- amorphous gallium-zinc oxide (5:1 Ga:Zn), O atom (bonded to 3 Ga; 2.84 Å from the defect) at an O vacancy (charge +2; the missing O was bonded to 2 Ga and 1 Zn; nearest metals Ga at 2.1 Å, Ga at 2.5 Å, Zn at 2.6 Å, Ga at 2.9 Å and Ga at 3.3 Å): r²SCAN (remark: such values missed their lab check; a learned potential made the glass; includes a lasting rearrangement of the glass) nuclear quadrupole coupling constant C_Q of ¹⁷O 6.38 MHz, quadrupole asymmetry parameter η 0.09
- amorphous 1:4:1 indium-gallium-zinc oxide, Ga atom (bonded to 4 O at 1.82 to 1.90 Å), defect-free, quenched sample 5: r2SCAN with semicore states (remark: such values missed their lab check; a learned potential made the glass) ⁷¹Ga quadrupolar coupling constant C_Q -16.3 MHz